{"compound": "La4GeSe3", "space_group": "I4/mmm", "method": "r²SCAN+rVV10", "C11 [GPa]": 176, "C12 [GPa]": 19.5, "C13 [GPa]": 19.2, "C33 [GPa]": 171, "C44 [GPa]": 24.4, "C66 [GPa]": 26.2}
{"compound": "Zr5In3S", "space_group": "P63/mcm", "method": "r2SCAN meta-GGA", "C11 [GPa]": 214, "C12 [GPa]": 77.1, "C13 [GPa]": 57.0, "C33 [GPa]": 197, "C44 [GPa]": 69.1}
{"compound": "TiW5Cr6", "space_group": "Immm", "method": "r2SCAN meta-GGA", "C44 [GPa]": 96.0, "C55 [GPa]": 169, "C66 [GPa]": 94.2}
{"compound": "KBiP4O12", "space_group": "P21/c", "method": "r2SCAN meta-GGA", "C46 [GPa]": -15.4}